Calculated properties

transition state of the gas-phase abstraction Ru(EtCp)(dmpd) + F → Ru(cyclo[C(CHCH3)CHCHCHCH])(dmpd) + HF, doublet path; dmpd: 2,4-dimethylpentadienyl
functional: ωB97X-D3(BJ)
magnitude of the imaginary frequency: 1449 cm-1
Ru-F distance (additional bond between the two reactants): 2.77 Å
Ru-F Mayer bond order (additional bond between the two reactants): 0.22
total Hirshfeld charge on the first reactant's atoms: 0.35 e
net spin population on the first reactant's atoms: 0.89

wurtzite BeO in P63mc, Re on Be's site
functional: HSE06
remark: spin-orbit coupling matters here, and is left out; less sure for a partly filled d or f shell; the host's gap may be too narrow
transition level above valence band (0/-1): 6.46 eV
transition level below conduction band (0/-1): 3.10 eV
transition level above valence band (-1/-3): 7.74 eV
transition level below conduction band (-1/-3): 1.82 eV
transition level above valence band (-3/-4): 8.51 eV
transition level below conduction band (-3/-4): 1.06 eV

clean (001) surface of germanium with 2×1 periodicity, reaction Sb(CH3)3(g) → Sb(CH3)2* + CH3* (dissociative adsorption; the two halves go to facing atoms of two dimer rows) at whichever two nearby dimer atoms give the lowest path (bare Ge and bare Ge), surface cell area 2.56 nm²
functional: rev-vdW-DF2//r2SCAN+rVV10
remark: r2SCAN+rVV10 missed its lab check on barriers
activation barrier (from the adsorbed state): 1.01 eV
transition-state energy (relative to the separated reactants): -0.18 eV
reverse barrier: 1.26 eV

otherwise clean GaAs(110), reaction PHC(CH3)3* → PH* + H* + CH2C(CH3)2(g) (β-hydride elimination; the group's β H atom goes to a surface As atom that is three or more bonds from its site) at two bonded surface atoms (Ga-PHC(CH3)3 and As-H), 1.35 nm² cell
functional: rev-vdW-DF2//r2SCAN+rVV10
remark: not checked against measurements; a higher saddle may lie on the way
activation barrier (largest rise from a minimum to a saddle): 2.17 eV
reverse barrier (from an intermediate): 1.19 eV

cobalt aluminide in Pm3̄m, one Br atom captured by the Al monovacancy, Br coordinated by 8 Co and 6 Al, vacancy formation energy included, Br from HBr releasing H₂, removed Al referenced to elemental Al
functional: RPBE on rescaled r2SCAN geometries
remark: not checked against measurements; run without spin, though r2SCAN would give the crystal moments
solution energy (without zero-point energy): 5.99 eV
solution energy (with zero-point energy from r2SCAN): 5.99 eV

freestanding (111)-oriented brookite (Pbca) TiO₂ film 4 cation layers thick, indexed in a 9.2 × 5.4 × 5.1 Å basis, double-sided H₂O adsorption, 4 per side per 74 Å² cell
functional: r2SCAN+rVV10
remark: not checked against measurements
spacing between cation layers 1 and 2 (counted from the surface, mean of both faces): 3.470 Å
spacing between cation layers 2 and 3 (counted from the surface, mean of both faces): 3.449 Å

sinoite (disilicon dinitride oxide), antisite nitrogen on the oxygen sublattice paired with antisite nitrogen on the oxygen sublattice, charge -1, spin 1/2, about Cs symmetry, nucleus: N with 3 Si at 1.72 to 1.73 Å, 2.65 Å from the atom with the most spin, mean of 2 alike
functional: HSE06
remark: this charge is never the stable one
principal ¹⁴N hyperfine value (smallest in size): 5.76 MHz
principal ¹⁴N hyperfine value (middle in size): 5.85 MHz
principal ¹⁴N hyperfine value (largest in size): 14.4 MHz
core-polarization part of the isotropic ¹⁴N hyperfine coupling: -2.60 MHz

thermal ALD of TiSi2 on Si/Ti-terminated C54-TiSi2(131) (axes a < b < c) from Ti(N(CH3)2)4, then SiH4, then H2, doses: 10 Pa for 2 s then 100 Pa for 10 s then 100 Pa for 10 s, with 5 s purges
functional: a mean-field microkinetic model on RPBE//rev-vdW-DF2 (worse than guessing on published processes)
remark: this model missed its lab check; the model has no sink for the precursor's carbon, so any that stays limits growth; saturation is unsure, as dense layers rebuild the surface; no growth of TiSi2; that may be false, as this functional puts deposition too far uphill
net Si growth per cycle (100 °C): 0.00 atoms/nm²
net Ti growth per cycle (100 °C): 0.00 atoms/nm²
net Si growth per cycle (200 °C): 0.00 atoms/nm²
net Ti growth per cycle (200 °C): 0.00 atoms/nm²
net Si growth per cycle (300 °C): 0.00 atoms/nm²
net Ti growth per cycle (300 °C): 0.00 atoms/nm²